Simulation summary

DFT-r2SCAN predicts that SrCuAlSi2 (I-4m2) has a volume-normalised absorption cross-section of a small spherical particle in water over 400–700 nm of 9.9 μm²/μm³ and a volume-normalised absorption cross-section of a small spherical particle in water over 700–1350 nm of 5.7 μm²/μm³.